Computed values

Compound & Symmetry & System & Method & Result \\
\hline
Al$_2$Mo$_3$GeSi$_3$ & C2 & - & DFT-r2SCAN & 11 component of the elastic stiffness tensor in Voigt notation 378 GPa; 12 component of the elastic stiffness tensor in Voigt notation 83.6 GPa; 13 component of the elastic stiffness tensor in Voigt notation 98.4 GPa; 22 component of the elastic stiffness tensor in Voigt notation 371 GPa; 23 component of the elastic stiffness tensor in Voigt notation 100 GPa; 33 component of the elastic stiffness tensor in Voigt notation 438 GPa \\
NpCeO$_2$Te & I4mm & - & DFT-r2SCAN & average electron effective mass 3.50 m₀ \\
RuYGeSi & P2$_1$/m & Mössbauer hyperfine parameters of 99Ru & DFT-r2SCAN & Ru isomer shift δ (vs. Ru metal) -0.27 mm/s; nuclear quadrupole coupling constant of ruthenium -0.26 mm/s; V$_{zz}$ at the Ru nucleus -3.29 ×10²¹ V/m²; quadrupole asymmetry parameter for ruthenium 0.36 \\
Ga$_4$Pd$_2$Ca$_3$ & C2/m & - & DFT-r2SCAN & mean Bader atomic volume of calcium 14.6 Å3; mean Bader atomic volume of palladium 26.1 Å3; mean Bader atomic volume of gallium 24.5 Å3 \\